Calculated properties

phosphorus at the Σ3 (111)[1-10] symmetric tilt grain boundary in fcc iridium, substituting for Ir on the boundary plane, one solute atom per 0.77 nm² / DFT (r2SCAN) (remark: this method missed its lab check) / segregation energy from a substitutional site in bulk Ir (negative if bound) -0.18 eV